A dilute Cu impurity in rhombohedral Re2B3 (R-3m, No. 166) was studied in r2SCAN, where its copper heat of solution equals 2.03 eV, its enthalpy of solution of Cu at saturation equals 2.03 eV, its Cu solute misfit volume ΔV equals -1.0 Å³ and its change in heat of solution ΔH_sol on going from the elemental reference to saturation equals 0.00 eV.